First-principles data

When BaGe3Te4 [Pm, No. 6] is calculated with MACE-MPA-0 (machine-learned potential), the mean atomic volume is 32.5 Å³/atom.